First-principles data

SevenNet-0 (machine-learned potential) gives a (100)-oriented CaNiGe surface in P4/nmm (6.2 Å film) a surface energy σ of 0.73 J m-2.
HSE06 gives a (001)-oriented WRh3 surface in Pmmn (14.2 Å film) (remark: doubtful: it includes the strain energy of another functional's geometry) a surface energy σ of 2.67 J m-2.
PBEsol gives the (111) surface of Hf2Co6B in Fm-3m (17.2 Å film) a surface energy σ of 2.83 J m-2.
PBEsol gives a (10-10)-oriented La6InSn2 surface in P-62m (15.0 Å film) a surface energy σ of 0.99 J m-2.
BEEF-vdW gives a (010)-oriented VMoAs4 surface in Cm (8.2 Å film) (remark: doubtful: it includes the strain energy of another functional's geometry) a surface energy σ of 1.38 J m-2.
r2SCAN+rVV10 gives a (101)-oriented SrCo2N2 surface in I4/mcm (12.1 Å film) a surface energy σ of 1.44 J m-2.
PBEsol predicts that a (001)-oriented β-FeB surface (4.0 Å film) has a surface energy σ of 3.18 J m-2.
r2SCAN predicts that the (010) surface of Ba2GeO2S2 in P21/m (9.2 Å film) has a surface energy σ of 0.51 J m-2.
PET-MAD-S 1.6 (machine-learned potential) predicts that a (11-20)-oriented ordered Mg0.5Hg0.5Te surface in P3m1 (6.9 Å film) has a surface energy σ of 0.28 J m-2.
r2SCAN+SOC gives a (10-11)-oriented RhPt4 surface in R-3m (9.5 Å film) (remark: doubtful: it includes the strain energy of another functional's geometry) a surface energy σ of 2.06 J m-2.
r2SCAN predicts that a (110)-oriented Hf2NbGe surface in P4/mmm (4.9 Å film) has a surface energy σ of 1.81 J m-2.
r2SCAN gives a (100)-oriented BaMg2AgGa surface in I4mm (9.3 Å film) a surface energy σ of 0.75 J m-2.